a-SiO₂ terminated by OH at an areal density of 4.1 nm⁻², band of the antisymmetric Si-O stretch of OH bonded to Si (mixed with the bend of OH bonded to Si; one mode per cell) at the reacting site before the step O-H* + HfCl4 → O-HfCl3* + HCl, 1.5 nm² cell; rev-vdW-DF2 (remark: not checked against measurements; one small patch, and a learned potential made the glass); integrated IR absorption intensity per cell, polarised along the surface normal 6.4 km/mol